Simulation summary

WC gives Sn2Ge5Si (P3m1) (remark: doubtful: it includes the strain energy of another functional's geometry) a ΔHf of 0.07 eV atom⁻¹. PBEsol gives K₂NaH₂F (Cm) a ΔHf of -1.01 eV atom⁻¹. LDA gives CuAu-ordered CuAlSe₂ (P4̄m2) (uniaxial strain ε = +0.8% along [110]) (remark: without LO-TO splitting) a maximum zone-center phonon frequency (no LO-TO splitting) of 379 cm⁻¹. PET-OMAD-S (machine-learned potential) predicts that Sc₂RuCo (Fm3̄m) has a K0 of 133 GPa.